Calculations on Bi on Hf's site in amorphous Hf41Si11N48 (mean over sites) with r²SCAN (remark: not checked against measurements; a learned potential made the glass; other atoms move most in some hops; sites were chosen for an easy hop of the host's atom) yield a barrier to hop into a neighbouring Hf vacancy of 0.80 eV.